Simulation summary

TASK gives missing O atom near the interface of amorphous Al2O3 with amorphous InGaZn4O7 (0.2 Å into the amorphous InGaZn4O7 from interface 2, at a site bonded to 1 Al + 1 In + 1 Zn) (remark: one site in one model; shallow levels aren't counted; a lower structure may be missing) a stable charge with the Fermi level at the VBM of amorphous InGaZn4O7 of 2 e and a stable charge with the Fermi level at the CBM of amorphous InGaZn4O7 of 0.00 e. r2SCAN meta-GGA predicts that interstitial O atom in the vicinity of the a-HfO2/a-InGaZn4O7 interface (3.3 Å into the amorphous InGaZn4O7 from interface 1, bonded to 1 O + 2 Zn at charge 0, bonded to 1 Hf + 3 Zn at charge -2) (remark: one site in one model; shallow levels aren't counted; includes a wider rearrangement of the stack; the defect moves or rebonds away from this site; its depth differs with its charge) has a stable charge with the Fermi level at the VBM of amorphous InGaZn4O7 of 0.00 e and a stable charge with the Fermi level at the CBM of amorphous InGaZn4O7 of -2 e.